Computed values

Compound, Symmetry, Case, Theory, Result
Ti3O5, Cmc21, -, r2SCAN+U, magnetic moment 0.00 μB/atom
Sr2MoO4, Cmce, -, r2SCAN+U, bulk modulus 131 GPa
MnFe2Pt, P4/mmm, -, r2SCAN, largest atomic moment 3.80 μB; magnetisation 2.16 T; size of the spin polarisation at Fermi level 39 %; lead of parallel spins over the best other order 5 meV per magnetic atom
ScSbO4, Cmmm, -, DD-r2SCANH with spin-orbit coupling, excess of the least direct gap over the band gap by DD-r2SCANH 0.00 eV
PtGe3, C2/m, -, r2SCAN, density 8.77 g/cm³; energy above competing phases 43 meV/atom; cohesive energy 4.54 eV/atom; states at Fermi level 0.14 per eV per atom
Na2SnOsO6, P-1, -, r2SCAN, bulk modulus 79 GPa
Mg6Ga2O9, C2/m, no spin, r2SCAN, volume 9.7 Å³/atom
ZnGa2TiO6, P1, -, r2SCAN, magnetic moment 0.00 μB/atom